Calculated properties

According to HSE06+D3(BJ), a neutral silicon antisite on the tin site (SiSn) in Mg2SnSiN4 (#82) (periodic cell with 32 atoms) has a calculated width of the largest electronic gap close to EF of 3.573 eV and a calculated energy gap between occupied and unoccupied states of 3.573 eV.